InKP2S7 in C2 / DFT (r2SCAN) / density: 2.59 g/cm³ / energy above competing phases: -8 meV/atom / cohesive energy: 3.43 eV/atom; vs measured: InKP2S7 (phase not stated): density = 2.686 g/cm³ (single crystal, calculated from X-ray cell)